Computed values

[GGA-PBE] GeSb7 (R3m): K0 = 32 GPa
[GGA-PBEsol] In2SiF6 (Fm-3m): me* = 0.51 mₑ
[SevenNet-0 (machine-learned potential)] Cr2MoO9 (Cmmm): G_Hill = 63.37 GPa, E_Hill = 160.6 GPa
[r²SCAN] In2Ga3Sb5 (Imm2): longest Ga bond length in the first coordination shell = 2.694 Å